Calculated properties

optB86b-vdW gives a bilayer of GaSe-type GaInTe2 (Te-Ga-In-Te from the bottom) in AbbA AbbA stacking (stacking listed bottom to top, anions in uppercase) (remark: not checked against measurements; sensitive to the choice of valence shells) a ΔE vs. AbbA BccB stacking of 102.51 meV per unit cell and a vertical distance between the nearest atomic planes of adjacent layers of 4.157 Å.
LDA predicts that a bilayer of GaSe-type In2SeTe (Se-In-In-Te from the bottom) in AbbA AbbA stacking (sites lettered from the bottom, anions in capitals) (remark: not checked against measurements) has a ΔE vs. AbbA BccB stacking of 97.10 meV per unit cell, a vertical distance between the nearest atomic planes of adjacent layers of 3.865 Å and an electrostatic potential step Δφ across the slab (vacuum above minus below) of 543.6 mV.
LDA predicts that a bilayer of GaSe-type GaInS2 (S-In-Ga-S from the bottom) on GaSe-type GaInS2 (S-Ga-In-S from the bottom) in AbbA AbbA stacking (stacking listed bottom to top, anions in uppercase) (remark: not checked against measurements) has a ΔE vs. AbbA BccB stacking of 57.79 meV per unit cell and a vertical distance between the nearest atomic planes of adjacent layers of 3.596 Å.
r2SCAN+rVV10 predicts that a bilayer of GaSe-type In2SSe (Se-In-In-S from the bottom) on GaSe-type In2SSe (S-In-In-Se from the bottom) with its upper layer shifted 1/6 of the cell's long diagonal from AbbA AbbA stacking (sites lettered from the bottom, anions in capitals, AbbA BccB is at 1/3) (remark: not checked against measurements) has a ΔE vs. AbbA BccB stacking of 49.76 meV per unit cell, a vertical distance between the nearest atomic planes of adjacent layers of 3.556 Å and an electrostatic potential step Δφ across the slab (vacuum above minus below) of -0.2 mV.
rev-vdW-DF2 in Quantum ESPRESSO on VASP's geometries predicts that a bilayer of GaSe-type Ga2SSe (S-Ga-Ga-Se from the bottom) midway between AbbA BccB and AbbA CaaC stacking (stacking listed bottom to top, anions in uppercase) (remark: not checked against measurements; sensitive to the choice of valence shells) has a ΔE vs. AbbA BccB stacking of 14.36 meV per unit cell.
LDA gives a parallel GaS bilayer in AbbA AbbA stacking (-2% equibiaxial strain, bottom-up stacking notation, uppercase anions) (remark: not checked against measurements) a ΔE vs. AbbA BccB stacking of 46.36 meV per unit cell and a vertical distance between the nearest atomic planes of adjacent layers of 3.712 Å.